Computed values

* CoFeVO5 (space group Pnma, orthorhombic): r²SCAN+U heat of formation -1.88 eV per atom
* FePdSnGeS4 (space group P2_1/c, monoclinic): r²SCAN+rVV10 volumetric mass density 5.66 g/cc, energy relative to competing phases 58 meV atom⁻¹, cohesive energy 4.13 eV per atom
* rhombohedral FeF3 (space group R-3c): r²SCAN+U modulus of rigidity 37 GPa, Young's modulus (Y) 74 GPa
* FeAlSb (space group I4/mmm, tetragonal): r²SCAN+rVV10 highest magnetic moment on any atom 2.16 μB, magnetization 0.00 T, magnitude of the spin polarization at the Fermi level 0.00 %, lowest energy among non-FM spin configurations, referenced to FM -131 meV per magnetic atom
* Hg3(SO4)S2 (space group Cmc21): r²SCAN+rVV10 heat of formation -0.88 eV per atom
* beta-Cr2N (space group P-31m, trigonal): GGA-PBEsol heat of formation -0.54 eV per atom; vs observed: formation enthalpy -31 kcal/mol
* BeWO4 (space group I4_1/amd, tetragonal): r²SCAN modulus of rigidity 154 GPa, Young's modulus (Y) 392 GPa
* W2Ge (space group I4/mcm): r²SCAN volumetric mass density 15.97 g/cc, energy relative to competing phases 340 meV atom⁻¹, cohesive energy 6.27 eV per atom, N(EF) 0.72 per eV per atom